According to r2SCAN with HSE06 band edges, a Ba-on-Cs substitution in CsNa8B21O36 (I-4, #82) has a unpaired electrons (charge +1) of 0.00, a unpaired electrons (charge 0) of 1 and a unpaired electrons (charge -1) of 0.00.

According to r2SCAN+rVV10 with HSE06 band edges, an In vacancy defect in Mg2In2Se5 (P-3m1, #164) (remark: further charges may be stable) has a zero phonon line (hole capture at charge 0) of 0.97 eV and a relaxation energy (hole capture at charge 0) of 0.61 eV.